{"compound": "ferroelectric LiNbO3", "system": "at 1.5 GPa", "method": "SevenNet-0+D3(BJ) (machine-learned potential)", "lowest optical phonon at the zone centre (negative if imaginary) [cm⁻¹]": 137.0}
{"compound": "B4PN3", "space_group": "P-43m, #215", "method": "PET-MAD-S 1.6 (machine-learned potential)", "lowest optical phonon at the zone centre (negative if imaginary) [cm⁻¹]": 509.7}
{"compound": "HfSiO4", "space_group": "Cmmm", "system": "-1.5% uniaxial strain along [001]", "method": "DFT (PBE)", "lowest optical phonon at the zone centre (negative if imaginary) [cm⁻¹]": 151.4}
{"compound": "TiTaCo2 intermetallic", "space_group": "P4/mmm, #123", "method": "SevenNet-0 (machine-learned potential)", "lowest optical phonon at the zone centre (negative if imaginary) [cm⁻¹]": 54.66}